- polar orthorhombic (Pca21) Hf0.5Zr0.5O2 with S on 6.25% of the anion sites, stress-free, one quasi-random Hf16Zr16O60S4 cell, uniform polarization reversal with oxygen crossing the cation planes, through Pbcm: DFT (PBEsol) (remark: not checked against measurements) switching barrier 70.5 meV per formula unit, energy of the reversed state relative to the start, with the dopants left in place 1.5 meV per formula unit, spontaneous polarization (half the charge switched along c) 53.6 μC/cm²
- polar orthorhombic (Pca21) ZrO₂ with Si on 3.12% of the cation sites and Ce on 3.12% of the cation sites, stress-free, one quasi-random Zr30SiCeO64 cell, uniform polarization reversal through the tetragonal structure: HSE06 on r2SCAN+rVV10 geometries (remark: not checked against measurements; the path passes a structure below both polar states; probably an upper bound) switching barrier 4.7 meV per formula unit
- orthorhombic Pca2_1 ZrO₂ with La and Sc on 3.12% and 3.12% of the cation sites and compensating V_O on 1.56% of the O sites, stress-free, one quasi-random Zr30LaScO63 cell, uniform polarization reversal with oxygen crossing the cation planes, through Pbcm: DFT (r2SCAN) (remark: not checked against measurements) switching barrier 135.4 meV per formula unit, energy of the reversed state relative to the start, with the dopants left in place -2.1 meV per formula unit, spontaneous polarization (half the charge switched along c) 66.7 μC/cm²
- polar orthorhombic (Pca21) HfO₂ with Al on 3.12% of the cation sites and P on 3.12% of the cation sites, stress-free, one quasi-random Hf30AlPO64 cell, lowest unconstrained path found for polarization reversal in 32 formula units: HSE06 on r2SCAN+rVV10 geometries (remark: not checked against measurements; a more distorted form of the stress-free polar phase is lower) switching barrier 26.4 meV per formula unit
- wurtzite Zn₀.₆₇Mg₀.₃₃O doped with 8.33% Ca on the cation sites, stress-free, one quasi-random Zn28Mg16Ca4O48 cell, lowest unconstrained path found for polarization reversal in 48 formula units: DFT (r2SCAN) (remark: not checked against measurements; its saddle is one of uniform reversal) switching barrier 46.6 meV per formula unit
- polar orthorhombic (Pca21) HfO2 with Y on 6.25% of the cation sites and Nb on 6.25% of the cation sites, (001) film at -2% biaxial strain, one quasi-random Hf28Y2Nb2O64 cell, uniform polarization reversal with the polar and spacer layers swapping roles: r2SCAN+rVV10 (remark: not checked against measurements) switching barrier 73.9 meV per formula unit, energy of the reversed state relative to the start, with the dopants left in place -1.4 meV per formula unit, spontaneous polarization (half the charge switched along c) 60.2 μC/cm²
- wurtzite AlN alloyed with Ca and Ge at 16.7% and 16.7% of the cation sites, respectively, stress-free, one quasi-random Al32Ca8Ge8N48 cell, lowest unconstrained path found for polarization reversal in 48 formula units: DFT (r2SCAN) (remark: not checked against measurements) switching barrier 57.3 meV per formula unit
- wurtzite Al0.75Sc0.25N with Mg on 8.33% of the cation sites and Zr on 8.33% of the cation sites, stress-free, one quasi-random Al28Sc12Zr4Mg4N48 cell, lowest unconstrained path found for polarization reversal in 48 formula units: HSE06 on r2SCAN+rVV10 geometries (remark: not checked against measurements) switching barrier 44.6 meV per formula unit
- wurtzite Al₀.₆₇Sc₀.₃₃N in which Hf replaces 4.17% of the cations and C replaces 4.17% of the anions, stress-free, one quasi-random Al30Sc16Hf2C2N46 cell, lowest unconstrained path found for polarization reversal in 48 formula units: r2SCAN+rVV10 (remark: not checked against measurements) switching barrier 59.3 meV per formula unit
- polar orthorhombic (Pca21) ZrO2, (011) film at +3% biaxial strain, uniform polarization reversal with oxygen crossing the cation planes, through Pbcm: DFT (LDA) (remark: not checked against measurements) switching barrier 128.3 meV per formula unit, spontaneous polarization (half the charge switched along c) 70.0 μC/cm²
- wurtzite GaN with Zn on 16.7% of the cation sites and Ti on 16.7% of the cation sites, (0001) film at +2% biaxial strain, one quasi-random Ga32Zn8Ti8N48 cell, lowest unconstrained path found for polarization reversal in 48 formula units: DFT (LDA) (remark: not checked against measurements) switching barrier 87.6 meV per formula unit
- polar orthorhombic (Pca21) HfO2 with Ho on 6.25% of the cation sites and compensating vacancies on 1.56% of the O sites, stress-free, one quasi-random Hf30Ho2O63 cell, uniform polarization reversal with oxygen crossing the cation planes, through Pbcm: DFT (r2SCAN) (remark: not checked against measurements) switching barrier 175.6 meV per formula unit, energy of the reversed state relative to the start, with the dopants left in place 3.2 meV per formula unit, spontaneous polarization (half the charge switched along c) 68.4 μC/cm²
- polar orthorhombic (Pca21) HfO₂ with Al on 6.25% of the cation sites and V on 6.25% of the cation sites, stress-free, one quasi-random Hf28Al2V2O64 cell, uniform polarization reversal through the tetragonal structure: DFT (PBEsol) (remark: not checked against measurements; the tetragonal structure is distorted) switching barrier 29.1 meV per formula unit, energy of the reversed state relative to the start, with the dopants left in place 11.6 meV per formula unit, spontaneous polarization (half the charge switched along c) 36.2 μC/cm²
- wurtzite Al₀.₆₇Sc₀.₃₃N alloyed with Ca and Hf at 4.17% and 4.17% of the cation sites, respectively, stress-free, one quasi-random Al28Sc16Hf2Ca2N48 cell, lowest unconstrained path found for polarization reversal in 48 formula units: r2SCAN+rVV10 (remark: not checked against measurements) switching barrier 55.9 meV per formula unit
- vacancy-compensated Ca-doped Pca2₁ HfO₂, Ca on 6.25% of cation sites and vacancies on 3.12% of O sites, (111) film at +2% biaxial strain, one quasi-random Hf30Ca2O62 cell, uniform polarization reversal through the tetragonal structure: DFT (LDA) (remark: not checked against measurements; the tetragonal structure is distorted) switching barrier 35.4 meV per formula unit, energy of the reversed state relative to the start, with the dopants left in place 30.2 meV per formula unit, spontaneous polarization (half the charge switched along c) 41.3 μC/cm²
- polar orthorhombic (Pca21) HfO₂ with Sc on 3.12% of the cation sites and V on 3.12% of the cation sites, stress-free, one quasi-random Hf30ScVO64 cell, uniform polarization reversal through the tetragonal structure: DFT (LDA) (remark: not checked against measurements) switching barrier 57.1 meV per formula unit, energy of the reversed state relative to the start, with the dopants left in place -0.5 meV per formula unit, spontaneous polarization (half the charge switched along c) 54.6 μC/cm²
- polar orthorhombic (Pca21) ZrO₂ with Mg on 3.12% of the cation sites and W on 3.12% of the cation sites, stress-free, one quasi-random Zr30MgWO64 cell, uniform polarization reversal with the polar and spacer layers swapping roles: r2SCAN+rVV10 (remark: not checked against measurements; the band's highest image may be no saddle; another path to the same state is lower) switching barrier 85.6 meV per formula unit
- polar orthorhombic (Pca21) HfO₂ with Ca on 6.25% of the cation sites and W on 6.25% of the cation sites, stress-free, one quasi-random Hf28Ca2W2O64 cell, uniform polarization reversal with the polar and spacer layers swapping roles: HSE06 on r2SCAN+rVV10 geometries (remark: not checked against measurements; may be too low, as this method's own top may lie elsewhere; another path to the same state is lower) switching barrier 21.6 meV per formula unit
- polar orthorhombic (Pca21) HfO2 with Al on 12.5% of the cation sites and compensating vacancies on 3.12% of the O sites, (001) film at 0% biaxial strain, one quasi-random Hf28Al4O62 cell, lowest unconstrained path found for polarization reversal in 32 formula units: r2SCAN+rVV10 (remark: not checked against measurements; a more distorted form of the stress-free polar phase is lower) switching barrier 7.6 meV per formula unit
- polar orthorhombic (Pca21) Hf₀.₅Zr₀.₅O₂ with Ba on 3.12% of the cation sites and W on 3.12% of the cation sites, stress-free, one quasi-random Hf15Zr15BaWO64 cell, uniform polarization reversal with oxygen crossing the cation planes, through Pbcm: DFT (r2SCAN) (remark: not checked against measurements) switching barrier 145.6 meV per formula unit, energy of the reversed state relative to the start, with the dopants left in place 3.2 meV per formula unit, spontaneous polarization (half the charge switched along c) 69.7 μC/cm²
- polar orthorhombic (Pca21) HfO₂ with Sr on 3.12% of the cation sites and Mo on 3.12% of the cation sites, stress-free, one quasi-random Hf30SrMoO64 cell, uniform polarization reversal with oxygen crossing the cation planes, through Pbcm: DFT (LDA) (remark: not checked against measurements) switching barrier 151.2 meV per formula unit, energy of the reversed state relative to the start, with the dopants left in place 0.9 meV per formula unit, spontaneous polarization (half the charge switched along c) 67.4 μC/cm²
- polar orthorhombic (Pca21) Hf₀.₅Zr₀.₅O₂ with Sn on 6.25% of the cation sites, (111) film at +2% biaxial strain, one quasi-random Hf15Zr15Sn2O64 cell, uniform polarization reversal with the polar and spacer layers swapping roles: DFT (PBEsol) (remark: not checked against measurements; another path to the same state is lower) switching barrier 51.5 meV per formula unit
- polar orthorhombic (Pca21) ZrO₂ with Ce on 6.25% of the cation sites, (001) film at +2% biaxial strain, one quasi-random Zr30Ce2O64 cell, uniform polarization reversal with the polar and spacer layers swapping roles: r2SCAN+rVV10 (remark: not checked against measurements; the band's highest image may be no saddle) switching barrier 30.9 meV per formula unit
- polar orthorhombic (Pca21) HfO2 with Er on 6.25% of the cation sites and compensating vacancies on 1.56% of the O sites, (001) film at 0% biaxial strain, one quasi-random Hf30Er2O63 cell, uniform polarization reversal through the tetragonal structure: r2SCAN+rVV10 (remark: not checked against measurements; the tetragonal structure is no minimum here, so the path may pass by others) switching barrier 70.6 meV per formula unit, energy of the reversed state relative to the start, with the dopants left in place 16.0 meV per formula unit, spontaneous polarization (half the charge switched along c) 49.3 μC/cm²
- polar orthorhombic (Pca21) Hf0.5Zr0.5O2 with Ba on 3.12% of the cation sites and compensating vacancies on 1.56% of the O sites, (111) film at -1% biaxial strain, one quasi-random Zr16Hf15BaO63 cell, uniform polarization reversal with oxygen crossing the cation planes, through Pbcm: r2SCAN+rVV10 (remark: not checked against measurements) switching barrier 136.3 meV per formula unit, energy of the reversed state relative to the start, with the dopants left in place -1.7 meV per formula unit, spontaneous polarization (half the charge switched along c) 62.7 μC/cm², spontaneous polarization (normal to the film) 36.9 μC/cm²
- vacancy-compensated Sc-doped Pca2₁ HfO₂, Sc on 12.5% of cation sites and vacancies on 3.12% of O sites, (001) film at +2% biaxial strain, one quasi-random Hf28Sc4O62 cell, uniform polarization reversal through the tetragonal structure: r2SCAN+rVV10 (remark: not checked against measurements; the tetragonal structure is distorted) switching barrier 73.6 meV per formula unit, energy of the reversed state relative to the start, with the dopants left in place 39.0 meV per formula unit, spontaneous polarization (half the charge switched along c) 43.2 μC/cm²
- polar orthorhombic (Pca21) Hf0.5Zr0.5O2 with Sr on 3.12% of the cation sites and compensating vacancies on 1.56% of the O sites, (111) film at +1% biaxial strain, one quasi-random Zr16Hf15SrO63 cell, uniform polarization reversal with oxygen crossing the cation planes, through Pbcm: DFT (PBEsol) (remark: not checked against measurements) switching barrier 151.3 meV per formula unit, energy of the reversed state relative to the start, with the dopants left in place 0.5 meV per formula unit, spontaneous polarization (half the charge switched along c) 66.5 μC/cm²
- polar orthorhombic (Pca21) Hf₀.₅Zr₀.₅O₂ with Ti on 12.5% of the cation sites, (001) film at +2% biaxial strain, one quasi-random Hf14Zr14Ti4O64 cell, lowest unconstrained path found for polarization reversal in 32 formula units: DFT (LDA) (remark: not checked against measurements; the path passes a structure below both polar states; its saddle is one of uniform reversal) switching barrier 3.3 meV per formula unit
- vacancy-compensated La-doped Pca2₁ ZrO₂, La on 6.25% of cation sites and vacancies on 1.56% of O sites, (111) film at -3% biaxial strain, one quasi-random Zr30La2O63 cell, lowest unconstrained path found for polarization reversal in 32 formula units: DFT (r2SCAN) (remark: not checked against measurements) switching barrier 28.8 meV per formula unit
- vacancy-compensated Eu-doped Pca2₁ Hf₀.₅Zr₀.₅O₂, Eu on 6.25% of cation sites and vacancies on 1.56% of O sites, stress-free, one quasi-random Hf15Zr15Eu2O63 cell, uniform polarization reversal through the tetragonal structure: HSE06 on r2SCAN+rVV10 geometries (remark: not checked against measurements; the tetragonal structure is distorted) switching barrier 49.3 meV per formula unit
- Pca2₁ HfO₂ with 3.12% La on cation sites and 1.56% H on anion sites, stress-free, one quasi-random Hf31LaO63H cell, lowest unconstrained path found for polarization reversal in 32 formula units: HSE06 on r2SCAN+rVV10 geometries (remark: not checked against measurements) switching barrier 70.0 meV per formula unit
- wurtzite AlN alloyed with Zn and Mo at 25% and 8.33% of the cation sites, respectively, stress-free, one quasi-random Al32Zn12Mo4N48 cell, uniform polarization reversal through the layered hexagonal structure: DFT (r2SCAN) (remark: not checked against measurements; an electronic state is unsure; a structure has almost no gap, so the k-mesh may be too coarse; a structure wasn't relaxed in its final electronic state) switching barrier 209.6 meV per formula unit, energy of the reversed state relative to the start, with the dopants left in place 20.8 meV per formula unit